Crystal	Symmetry	System	Theory	Result
Cs2GeCl5I	I4mm	-	hybrid DFT (HSE06)	formation energy -1.40 eV/atom
Ta5Mo3	C2/m	Ti_Ta defect (site 3 of 3), sublattice concentration 1/15	r2SCAN+SOC	D(E) averaged from about 0.4 eV below to about 0.4 eV above EF 0.818 states/eV per atom
Hg2SeTe	P-4m2	-	DFT (r2SCAN)	computed gap between the highest occupied and lowest unoccupied levels 0.000 eV
GeBiTe3	P-31m	2D form, 3 monolayers	r2SCAN+D3(BJ)-ATM	cleavage energy Ecl 0.24 J/m²
rutile iridium oxide	-	Pd_Ir defect, sublattice concentration 1/8	DFT (r2SCAN)	D(E) averaged from about 0.4 eV below to about 0.4 eV above EF 0.504 states/eV per atom
HfRu2Si2	I4/mmm	Ga_Si defect, sublattice concentration 1/10	HSE12s	D(E) averaged from about 0.4 eV below to about 0.4 eV above EF 0.271 states/eV per atom
Hf2Ta3Nb3C8	C2/m	Ti_Hf defect, sublattice concentration 1/4	hybrid DFT (HSE06)	D(E) averaged from about 0.4 eV below to about 0.4 eV above EF 0.260 states/eV per atom
MoSi2-type Ti2Pd	-	Ge_Pd defect, sublattice concentration 1/9	DFT-PBEsol	D(E) averaged from about 0.4 eV below to about 0.4 eV above EF 0.835 states/eV per atom
V4AlSe8	F-43m	(001)-oriented surface, 15.1 Å slab	PET-OMat-S (machine-learned potential)	surface energy 0.24 J/m²
Hf2Zr2S5Te3	P1	V_Te^{×} defect (site 3 of 3), supercell of 24 atoms	vdW-DF3-opt2	D(E) averaged from about 0.4 eV below to about 0.4 eV above EF 0.324 states/eV per atom
Sc4RuCo	I422	-	N12	computed bandgap 0.00 eV
Pt5Ag7	Pm	V_Ag^{×} defect (site 6 of 7), 36-atom supercell, Ag-rich conditions	PET-OMat-S (machine-learned potential)	ΔEf 1.07 eV